Relaxed structures from a DFT study of interstitial Al at the C core of the Lomer edge dislocation in SiC (F-43m)

They can include metastable forms and reference structures, such as a clean host or a free molecule. Learned potentials proposed many of the starting structures, and made any amorphous part.

The defect in the dipole's cell (AlC280Si280, charge +1), relaxed in r2SCAN:
561
Lattice="15.3561 -15.482 -1.5404 15.3562 15.482 1.5401 0 0 12.3218" pbc="T T T"
Si 15.381 -13.793 0.009
C 17.011 -12.712 0.002
C 13.995 -12.603 0.018
Si 15.754 -9.395 0.003
Si 18.825 -9.45 0.001
Si 12.741 -9.324 0.002
Si 9.728 -9.22 0
C 20.418 -8.366 0.001
C 14.275 -8.272 0.001
C 17.31 -8.31 0.001
C 8.187 -8.211 -0.001
C 11.268 -8.221 0
Si 6.651 -5.173 0
Si 9.72 -5.173 0
Si 12.718 -5.084 0
Si 15.697 -5.005 0
Si 18.756 -4.981 0
Si 21.849 -5.015 0.001
Si 25.081 -4.897 0
C 8.186 -4.186 0
C 5.185 -4.067 0
C 11.186 -4.068 0
C 14.139 -3.915 0
C 17.166 -3.874 0
C 23.361 -3.909 0.002
C 20.253 -3.832 0
C 26.75 -3.774 -0.001
Si 7.049 -1.046 0
Si 9.339 -1.046 0
Al 24.091 -0.962 -0.022
Si 4.216 -0.677 0
Si 12.181 -0.679 0
Si 1.209 -0.572 0
Si 15.214 -0.585 0
Si 18.284 -0.526 0
Si 28.924 -0.478 0
Si 21.383 -0.401 -0.001
Si 26.151 -0.148 0.002
Si 23.149 -2.683 1.443
C 25.673 -1.248 1.446
C 15.112 -14.889 1.54
Si 17.145 -11.624 1.546
C 18.77 -10.561 1.544
C 15.687 -10.477 1.549
C 12.689 -10.376 1.544
Si 8.185 -7.197 1.54
Si 11.265 -7.199 1.541
Si 14.275 -7.206 1.542
Si 17.305 -7.206 1.544
Si 23.526 -7.215 1.545
C 6.641 -6.189 1.54
C 9.729 -6.189 1.54
C 12.766 -6.13 1.541
C 15.769 -6.093 1.542
C 18.835 -6.094 1.545
Si 8.189 -3.183 1.541
Si 5.263 -3.025 1.541
Si 11.115 -3.025 1.541
Si 14.011 -2.829 1.54
Si 17.031 -2.772 1.539
Si 20.106 -2.71 1.545
Si 26.928 -2.628 1.514
C 6.779 -2.054 1.54
C 9.601 -2.054 1.541
C 3.954 -1.759 1.54
C 12.428 -1.761 1.54
C 15.426 -1.673 1.54
C 18.476 -1.62 1.537
C 28.631 -1.579 1.53
Si 6.258 1.438 1.541
Si 10.134 1.436 1.541
Si 3.088 1.606 1.542
Si 13.313 1.599 1.541
Si 16.397 1.661 1.542
Si 19.417 1.751 1.547
C 8.194 2.412 1.541
C 4.804 2.66 1.541
C 11.588 2.658 1.541
C 14.752 2.757 1.541
C 17.806 2.821 1.541
C 20.715 3.009 1.534
C 26.421 3.049 1.545
C 23.555 3.288 1.529
Si 6.619 5.944 1.541
Si 9.751 5.951 1.541
Si 12.901 6.044 1.541
Si 15.982 6.082 1.54
Si 18.997 6.148 1.539
Si 22.003 6.258 1.539
C 8.18 7.114 1.541
C 11.295 7.138 1.54
C 14.418 7.178 1.54
C 17.459 7.206 1.54
C 20.464 7.258 1.539
Si 19.006 10.4 1.54
Si 12.916 10.539 1.54
Si 16.014 10.487 1.54
C 14.539 11.625 1.54
C 17.583 11.571 1.54
Si 14.111 -11.537 1.557
Si 20.397 -7.237 1.555
C 21.93 -6.087 1.564
C 21.559 -1.514 1.55
Si 27.77 1.848 1.587
Si 22.274 2.043 1.552
Si 24.871 2.086 1.567
Si 15.342 -13.809 3.084
C 16.989 -12.72 3.082
C 13.944 -12.637 3.087
Si 15.754 -9.393 3.086
Si 18.825 -9.45 3.088
Si 12.738 -9.322 3.084
Si 9.725 -9.221 3.081
C 20.419 -8.367 3.092
C 14.274 -8.271 3.083
C 17.312 -8.308 3.086
C 8.184 -8.212 3.08
C 11.265 -8.22 3.081
Si 6.651 -5.173 3.081
Si 9.72 -5.173 3.081
Si 12.722 -5.083 3.081
Si 15.709 -5 3.082
Si 18.782 -4.97 3.086
Si 21.912 -4.903 3.08
Si 25.117 -4.85 3.055
C 8.186 -4.185 3.081
C 5.184 -4.067 3.081
C 11.188 -4.068 3.081
C 14.147 -3.914 3.081
C 17.186 -3.87 3.081
C 20.288 -3.812 3.085
C 26.758 -3.757 3.061
C 23.497 -3.667 3.05
Si 7.044 -1.045 3.081
Si 9.337 -1.045 3.081
Si 4.199 -0.678 3.081
Si 12.185 -0.68 3.081
Si 1.163 -0.576 3.081
Si 15.225 -0.586 3.082
Si 18.316 -0.522 3.083
Si 28.793 -0.494 3.082
Si 21.49 -0.38 3.093
Si 25.639 -0.315 3.07
C 5.914 0.378 3.081
C 10.472 0.377 3.081
C 2.827 0.521 3.08
C 13.562 0.514 3.081
C 16.643 0.572 3.081
C 19.734 0.661 3.081
C 27.405 0.719 3.09
C 22.731 1.021 3.076
C 24.384 1.052 3.078
Si 8.192 3.581 3.082
Si 4.921 3.763 3.083
Si 11.464 3.765 3.081
Si 14.6 3.851 3.082
Si 17.65 3.911 3.082
Si 20.613 4.076 3.078
Si 26.492 4.102 3.089
Si 23.546 4.266 3.078
C 6.602 4.787 3.083
C 9.778 4.791 3.082
C 12.966 4.926 3.081
C 16.064 4.989 3.081
C 19.058 5.088 3.077
C 22.016 5.245 3.076
C 25.074 5.252 3.078
Si 11.294 8.286 3.081
Si 14.409 8.291 3.08
Si 17.449 8.277 3.081
Si 20.462 8.281 3.08
C 12.866 9.414 3.08
C 15.951 9.395 3.081
C 18.959 9.352 3.081
C 9.728 9.452 3.081
Si 14.697 12.729 3.079
Si 17.722 12.656 3.081
C 16.317 13.821 3.078
C 15.088 -14.899 4.621
Si 14.094 -11.553 4.621
Si 17.137 -11.629 4.622
C 18.766 -10.564 4.624
C 15.677 -10.485 4.622
C 12.682 -10.379 4.621
Si 8.185 -7.198 4.621
Si 11.266 -7.198 4.621
Si 14.28 -7.202 4.622
Si 17.317 -7.198 4.623
Si 20.424 -7.208 4.624
Si 23.544 -7.193 4.619
C 6.641 -6.189 4.621
C 9.729 -6.189 4.621
C 12.769 -6.129 4.621
C 15.778 -6.09 4.622
C 18.853 -6.084 4.625
C 21.978 -6.03 4.626
Si 8.188 -3.181 4.621
Si 5.256 -3.024 4.621
Si 11.119 -3.024 4.621
Si 14.026 -2.828 4.621
Si 17.073 -2.767 4.621
Si 20.226 -2.678 4.621
Si 26.85 -2.652 4.613
Si 23.531 -2.512 4.603
C 6.774 -2.054 4.621
C 9.602 -2.054 4.621
C 3.941 -1.76 4.62
C 12.437 -1.762 4.621
C 15.449 -1.675 4.621
C 18.537 -1.619 4.619
C 28.552 -1.599 4.615
C 21.743 -1.489 4.619
C 25.341 -1.464 4.595
Si 6.249 1.436 4.622
Si 10.135 1.436 4.622
Si 3.069 1.601 4.622
Si 13.316 1.598 4.622
Si 16.402 1.659 4.622
Si 19.423 1.749 4.624
Si 27.687 1.779 4.633
Si 22.257 2.059 4.62
Si 24.843 2.075 4.624
C 8.192 2.412 4.622
C 4.794 2.657 4.622
C 11.589 2.658 4.622
C 14.752 2.757 4.622
C 17.806 2.822 4.622
C 20.702 3.023 4.618
C 26.396 3.042 4.622
C 23.544 3.299 4.616
Si 6.622 5.945 4.625
Si 9.753 5.953 4.623
Si 12.9 6.046 4.622
Si 15.981 6.082 4.621
Si 18.996 6.147 4.62
Si 22.002 6.255 4.62
C 8.184 7.116 4.626
C 11.296 7.141 4.622
C 14.417 7.18 4.621
C 17.459 7.206 4.62
C 20.464 7.257 4.62
Si 19.004 10.4 4.621
Si 12.918 10.548 4.614
Si 16.012 10.49 4.621
C 14.535 11.627 4.618
C 17.58 11.571 4.621
Si 15.342 -13.81 6.157
C 16.988 -12.722 6.16
C 13.945 -12.637 6.155
Si 15.756 -9.392 6.157
Si 18.832 -9.444 6.16
Si 12.739 -9.322 6.158
Si 9.726 -9.221 6.161
C 20.432 -8.352 6.16
C 14.277 -8.27 6.159
C 17.315 -8.307 6.159
C 8.185 -8.212 6.162
C 11.266 -8.22 6.161
Si 6.65 -5.172 6.161
Si 9.722 -5.172 6.161
Si 12.726 -5.081 6.161
Si 15.719 -4.997 6.161
Si 18.804 -4.956 6.161
Si 21.958 -4.867 6.161
Si 25.123 -4.853 6.161
C 8.187 -4.185 6.161
C 5.182 -4.067 6.161
C 11.191 -4.067 6.161
C 14.154 -3.914 6.161
C 17.201 -3.867 6.161
C 20.321 -3.796 6.161
C 26.758 -3.772 6.161
C 23.542 -3.665 6.162
Si 7.041 -1.045 6.161
Si 9.337 -1.044 6.161
Si 4.19 -0.679 6.161
Si 12.189 -0.681 6.161
Si 1.144 -0.58 6.161
Si 15.234 -0.587 6.161
Si 18.334 -0.523 6.161
Si 28.756 -0.508 6.161
Si 21.532 -0.375 6.161
Si 25.558 -0.363 6.161
C 5.908 0.377 6.161
C 10.473 0.376 6.161
C 2.815 0.517 6.161
C 13.566 0.513 6.161
C 16.65 0.571 6.161
C 19.747 0.661 6.161
C 27.351 0.682 6.161
C 22.728 1.045 6.161
C 24.368 1.056 6.161
Si 8.192 3.582 6.162
Si 4.918 3.762 6.163
Si 11.464 3.765 6.162
Si 14.6 3.852 6.162
Si 17.649 3.912 6.161
Si 20.608 4.079 6.161
Si 26.484 4.096 6.161
Si 23.542 4.267 6.161
C 6.602 4.787 6.164
C 9.779 4.792 6.163
C 12.966 4.928 6.162
C 16.062 4.99 6.161
C 19.055 5.09 6.161
C 22.013 5.247 6.161
C 25.07 5.253 6.161
Si 11.295 8.298 6.157
Si 14.407 8.295 6.16
Si 17.449 8.277 6.161
Si 20.461 8.28 6.161
C 12.867 9.422 6.158
C 15.951 9.397 6.161
C 18.959 9.352 6.161
C 9.737 9.479 6.152
Si 14.654 12.729 6.159
Si 17.704 12.658 6.161
C 16.285 13.816 6.159
C 15.113 -14.889 7.702
Si 17.146 -11.625 7.695
Si 14.112 -11.538 7.684
C 18.772 -10.562 7.696
C 15.688 -10.478 7.693
C 12.689 -10.376 7.697
Si 8.186 -7.197 7.701
Si 11.267 -7.198 7.7
Si 14.281 -7.204 7.699
Si 17.316 -7.2 7.698
Si 20.424 -7.209 7.698
Si 23.544 -7.193 7.703
C 6.642 -6.189 7.701
C 9.73 -6.189 7.701
C 12.771 -6.129 7.7
C 15.778 -6.091 7.7
C 18.852 -6.085 7.697
C 21.977 -6.031 7.697
Si 8.188 -3.181 7.701
Si 5.256 -3.024 7.701
Si 11.119 -3.024 7.701
Si 14.026 -2.828 7.701
Si 17.073 -2.767 7.701
Si 20.225 -2.678 7.701
Si 26.85 -2.652 7.709
Si 23.53 -2.512 7.721
C 6.774 -2.054 7.701
C 9.602 -2.054 7.701
C 3.941 -1.76 7.702
C 12.437 -1.763 7.701
C 15.448 -1.675 7.701
C 18.536 -1.619 7.703
C 28.552 -1.599 7.706
C 21.742 -1.489 7.702
C 25.342 -1.463 7.728
Si 6.249 1.435 7.701
Si 10.135 1.436 7.701
Si 3.069 1.6 7.7
Si 13.316 1.598 7.7
Si 16.401 1.659 7.7
Si 19.422 1.749 7.698
Si 27.688 1.779 7.688
Si 22.257 2.058 7.702
Si 24.843 2.074 7.697
C 8.194 2.411 7.701
C 4.795 2.656 7.701
C 11.589 2.658 7.701
C 14.752 2.757 7.701
C 17.805 2.822 7.7
C 20.702 3.023 7.704
C 26.396 3.042 7.699
C 23.544 3.299 7.705
Si 6.628 5.952 7.701
Si 9.754 5.958 7.701
Si 12.899 6.05 7.701
Si 15.981 6.084 7.701
Si 18.996 6.148 7.702
Si 22.003 6.255 7.702
C 8.19 7.128 7.701
C 11.295 7.149 7.701
C 14.416 7.183 7.701
C 17.458 7.207 7.702
C 20.464 7.257 7.702
Si 19.002 10.402 7.701
Si 12.918 10.546 7.701
Si 16.008 10.492 7.701
C 14.529 11.628 7.701
C 17.576 11.572 7.701
Si 15.382 -13.793 9.232
C 17.012 -12.712 9.238
C 13.995 -12.604 9.224
Si 15.756 -9.394 9.237
Si 18.828 -9.449 9.235
Si 12.742 -9.323 9.238
Si 9.729 -9.22 9.241
C 20.421 -8.367 9.23
C 14.277 -8.272 9.239
C 17.313 -8.309 9.237
C 8.187 -8.211 9.241
C 11.268 -8.221 9.241
Si 6.651 -5.172 9.241
Si 9.721 -5.173 9.241
Si 12.723 -5.083 9.241
Si 15.708 -5.001 9.24
Si 18.781 -4.971 9.236
Si 21.912 -4.903 9.242
C 8.187 -4.185 9.241
C 5.184 -4.067 9.241
C 11.189 -4.068 9.241
C 14.147 -3.914 9.241
C 17.185 -3.87 9.241
C 20.286 -3.813 9.236
Si 7.044 -1.045 9.241
Si 9.338 -1.045 9.241
Si 4.199 -0.679 9.241
Si 12.185 -0.68 9.241
Si 1.163 -0.576 9.241
Si 15.225 -0.586 9.24
Si 18.314 -0.522 9.239
Si 28.794 -0.494 9.239
Si 21.486 -0.38 9.228
C 5.914 0.378 9.242
C 10.472 0.377 9.241
C 2.827 0.52 9.242
C 13.562 0.514 9.241
C 16.642 0.572 9.241
C 19.733 0.661 9.24
C 27.407 0.721 9.231
C 22.731 1.02 9.246
C 24.385 1.052 9.243
Si 8.194 3.582 9.24
Si 4.923 3.763 9.239
Si 11.464 3.765 9.24
Si 14.6 3.852 9.24
Si 17.65 3.911 9.24
Si 20.613 4.076 9.243
Si 26.492 4.102 9.232
Si 23.547 4.267 9.243
C 6.605 4.788 9.238
C 9.78 4.792 9.24
C 12.966 4.928 9.24
C 16.063 4.989 9.241
C 19.058 5.088 9.244
C 22.016 5.245 9.245
C 25.074 5.252 9.243
Si 11.295 8.299 9.245
Si 14.408 8.295 9.243
Si 17.448 8.278 9.241
Si 20.461 8.282 9.241
C 12.867 9.422 9.245
C 15.95 9.397 9.241
C 18.959 9.353 9.241
Si 14.654 12.729 9.243
Si 17.704 12.658 9.242
C 16.285 13.816 9.243
Si 25.116 -4.848 9.268
C 26.758 -3.756 9.262
C 23.494 -3.667 9.273
Si 25.645 -0.312 9.252
C 9.737 9.48 9.251
Si 27.77 1.848 10.735
C 15.179 -14.871 10.782
Si 17.151 -11.623 10.781
Si 14.116 -11.536 10.781
C 18.774 -10.56 10.78
C 15.691 -10.478 10.781
C 12.693 -10.377 10.781
Si 8.186 -7.196 10.781
Si 11.266 -7.199 10.781
Si 14.276 -7.206 10.781
Si 17.305 -7.206 10.779
Si 20.398 -7.237 10.769
Si 23.526 -7.215 10.778
C 6.642 -6.189 10.781
C 9.73 -6.189 10.781
C 12.767 -6.13 10.781
C 15.769 -6.094 10.78
C 18.835 -6.095 10.777
C 21.931 -6.087 10.76
Si 8.189 -3.183 10.781
Si 5.263 -3.025 10.781
Si 11.115 -3.026 10.781
Si 14.01 -2.83 10.781
Si 17.029 -2.773 10.782
Si 20.1 -2.71 10.776
Si 26.931 -2.625 10.807
C 6.779 -2.054 10.782
C 9.601 -2.054 10.781
C 3.955 -1.759 10.782
C 12.428 -1.761 10.782
C 15.424 -1.673 10.782
C 18.472 -1.621 10.785
C 28.634 -1.578 10.791
C 21.546 -1.514 10.769
Si 6.259 1.437 10.781
Si 10.134 1.436 10.781
Si 3.088 1.606 10.779
Si 13.313 1.599 10.781
Si 16.397 1.661 10.779
Si 19.417 1.752 10.774
Si 22.274 2.043 10.768
Si 24.871 2.087 10.753
C 8.195 2.412 10.781
C 4.805 2.659 10.78
C 11.588 2.658 10.781
C 14.751 2.757 10.781
C 17.806 2.821 10.781
C 20.715 3.009 10.787
C 26.422 3.049 10.777
C 23.555 3.289 10.791
Si 6.623 5.945 10.778
Si 9.753 5.953 10.78
Si 12.901 6.046 10.781
Si 15.982 6.082 10.781
Si 18.997 6.148 10.782
Si 22.003 6.258 10.782
C 8.185 7.116 10.778
C 11.297 7.141 10.781
C 14.418 7.18 10.781
C 17.459 7.206 10.782
C 20.464 7.258 10.782
Si 19.004 10.401 10.781
Si 12.918 10.548 10.788
Si 16.012 10.49 10.781
C 14.535 11.628 10.784
C 17.58 11.571 10.782
Si 23.135 -2.685 10.88
C 25.689 -1.239 10.876
C 5.924 0.38 12.322
C 10.47 0.377 12.322
C 2.852 0.525 12.322
C 13.558 0.516 12.322
C 16.632 0.575 12.322
C 19.708 0.664 12.322
C 27.639 0.857 12.324
C 22.732 0.976 12.32
C 24.518 1.06 12.321
Si 8.193 3.582 12.321
Si 4.924 3.764 12.321
Si 11.464 3.765 12.322
Si 14.6 3.851 12.322
Si 17.652 3.911 12.322
Si 20.616 4.076 12.321
Si 26.498 4.102 12.321
Si 23.551 4.271 12.321
C 6.604 4.788 12.321
C 9.779 4.791 12.321
C 12.967 4.926 12.322
C 16.065 4.988 12.322
C 19.06 5.087 12.322
C 22.018 5.246 12.321
C 25.079 5.253 12.321
Si 11.294 8.287 12.322
Si 14.409 8.291 12.322
Si 17.449 8.277 12.321
Si 20.462 8.282 12.321
C 12.866 9.414 12.323
C 15.951 9.395 12.321
C 18.959 9.353 12.321
C 9.728 9.452 12.322
Si 14.699 12.729 12.323
Si 17.723 12.656 12.322
C 16.319 13.821 12.324
